DFT results

At the harmonic transition-state theory on RPBE//rev-vdW-DF2 level, the reaction Rh(acac)(cod)* → Rh(cyclo[CCH2CH2CHCHCH2CH2CH])(acac)* + H* on Rh(211) precovered with 1.1 acac per nm² (1.78 nm² cell, acac: acetylacetonate, cod: 1,5-cyclooctadiene) (remark: may be too fast, as any rise to the separated fragments isn't counted) shows a decadic logarithm of the reactive sticking coefficient at 300 °C in the absence of blocking by the layer of -10.7.

According to harmonic transition-state theory on rev-vdW-DF2, MoO2Cl2* → MoO2Cl* + Cl* on Mo(321) precovered with 16.2 B/nm² (1.11 nm² cell) (remark: this method missed its lab check on clean surfaces' barriers; the barrier may be far too high, as the path may not begin at the reactant's lowest pose; the search may have missed a lower arrangement of the layer; may be too fast, as any rise to the separated fragments isn't counted) has a common logarithm of the reaction probability per molecule striking the surface from the gas at 300 °C of 0.0.

According to harmonic transition-state theory on RPBE//rev-vdW-DF2, NH3* → NH2* + H* on Ru(0001) precovered with 9.8 CO/nm² (1.02 nm² cell) (remark: any barrier to entering the layer is left out) has a decadic logarithm of the reactive sticking coefficient at 300 °C in the absence of blocking by the layer of -11.4.

According to harmonic transition-state theory on rev-vdW-DF2, N2H4* → NH2NH* + H* on Ir(111) precovered with 2.9 CH2CHCH2/nm² (1.03 nm² cell) (remark: this method missed its lab check on clean surfaces' barriers; any barrier to entering the layer is left out) has a decadic logarithm of the reactive sticking coefficient at 300 °C in the absence of blocking by the layer of -0.1.